{"formula": "gaseous CoCp(CO)(OH2)", "xc": "ωB97M(2)//PBE0-D3(BJ)", "remark": "a ground state's spin is unsure", "E(BS singlet) − E(triplet) [kJ mol⁻¹]": -29.1}
{"formula": "polar orthorhombic (Pca21) Hf0.5Zr0.5O2 with Fe on 6.25% of the cation sites and compensating vacancies on 1.56% of the O sites", "case": "fully relaxed, single Hf15Zr15Fe2O63 SQS", "xc": "r²SCAN+rVV10", "mean static relative permittivity at constant strain": 24.1, "static k value along the long a-axis at fixed strain": 20.2, "constant-strain static dielectric constant, b-axis component": 25.0, "static relative permittivity εr along the polar c-axis at constant strain": 27.0}
{"formula": "amorphous SiO2 with 4.1 OH per nm²", "case": "reaction O-H* + Hf(NMe2)4 → O-Hf(NMe2)3* + HNMe2 (Hf(NMe2)4 = tetrakis(dimethylamido)hafnium) at a full inhibitor layer of 2,2,6,6-tetramethyl-3,5-heptanedione (enol) (bound by Hthd + OH* → C11H19O2* + H2O; 1.4 per nm²), less one molecule per cell,, 1.45 nm² cell, gas at 10 Pa", "xc": "transition-state theory on optB88-vdW//r²SCAN+rVV10", "remark": "not checked against measurements; one patch of a glass that a learned potential made; other bonds change too; the slab has a lower form; with estimated vibrations", "−kB d ln k_des/d(1/T) of the gaseous product at 250 °C [eV]": 1.84, "log10(k_des/s⁻¹) of the gaseous product at 250 °C": -0.9}
{"formula": "TiAl", "sg": "P4/mmm", "case": "B trapped at a vacancy of Al, B with 8 Ti and 4 Al neighbors", "xc": "r²SCAN+rVV10 on rescaled r²SCAN geometries", "remark": "not checked against measurements; run without spin, though r2SCAN would give the crystal moments", "binding energy of interstitial boron to the vacancy excluding ZPE (positive for attraction) [eV]": 1.46, "energy released when the vacancy captures an interstitial B atom (positive if exothermic, with r²SCAN zero-point correction) [eV]": 1.55}
{"formula": "gaseous AsH2⁻", "case": "singlet, anion of: arsenic dihydride", "xc": "ωB97X-D3(BJ)", "center–ligand internuclear distance R(As–H) [angstrom]": 1.534, "H-As-H bond angle [degrees]": 92}
{"formula": "dissociation of adsorbed AlBrCl into adsorbed AlCl and Br on the Al/Sc-terminated Al3Sc(111) surface", "xc": "rev-vdW-DF2", "remark": "this method puts whole depositions too far uphill", "ΔrE for separately adsorbed species [eV]": -0.15}
{"formula": "polar o-phase (Pca21) HfO2 (111) film with 5 layers of metal ions and vacuum on both sides", "case": "polar axis ∥ c, double-sided HF adsorption at 4 per 45 Å² per face", "xc": "r²SCAN+rVV10", "remark": "not checked against measurements; includes the effect of the field from its faces' net charge", "excess stress per surface in the direction of the 7.11 Å cell edge (positive values tensile) [N/m]": -1.41, "surface excess stress per side of the slab, at right angles to the 7.11 Å cell axis (negative if compressive) [N/m]": 0.13, "unsigned excess shear stress τ per film face along the cell's 7.11 Å side [N/m]": 0.21}
{"formula": "low-density amorphous InGaZnO4 (5.53 g/cm³)", "case": "Ga atom (bonded to 4 O at 1.83 to 1.94 Å), defect-free, melt-quenched sample 3", "xc": "HSE06 on r²SCAN geometries", "remark": "such values missed their lab check; a learned potential made the glass", "quadrupole interaction constant C_Q of the ⁷¹Ga nucleus [MHz]": 23.5}
{"formula": "indium zinc oxide (amorphous, 5 In per 1 Zn)", "case": "In atom (bonded to 5 O at 2.02 to 2.29 Å), defect-free, melt-quenched sample 2", "xc": "LAK on r²SCAN geometries", "remark": "such values missed their lab check, which had only other elements; a learned potential made the glass", "¹¹⁵In C_Q [MHz]": -413}
{"formula": "hcp Co", "sg": "P63/mmc", "case": "Ag on Co's site", "xc": "RPBE", "remark": "this method missed its lab check", "lowest principal value of the force dipole tensor (positive when it dilates the crystal) [eV]": 8.6, "intermediate eigenvalue of the elastic dipole tensor (positive for lattice expansion) [eV]": 8.8, "largest principal value of the elastic dipole tensor (positive for lattice expansion) [eV]": 8.8}
{"formula": "N_O in amorphous In-Ga-Zn-O (In:Ga:Zn = 2:2:1)", "case": "at an O site originally bonded to In at 2.12 Å, Zn at 2.13 Å, In at 2.19 Å, In at 2.25 Å, Fermi level at the conduction band minimum, against ½N2 and ½O2", "xc": "HSE06", "remark": "a learned potential made the glass; not checked against measurements, and a related check on crystals missed; one site in one model", "formation energy in charge state +1 [eV]": 5.21, "formation energy in charge state -1 [eV]": 3.56}
{"formula": "RuAl", "sg": "Pm-3m", "case": "vacancy-assisted nickel migration, substitutional on the Al site, paired with V_Al", "xc": "RPBE on r²SCAN geometries", "remark": "not checked against measurements; a lower, disordered structure isn't counted; an upper bound; activation energies built on it missed their lab check", "migration energy for three-dimensional diffusion [eV]": 3.02, "peak energy of the highest impurity–vacancy exchange step, measured from the most strongly bound impurity–vacancy pair [eV]": 1.44}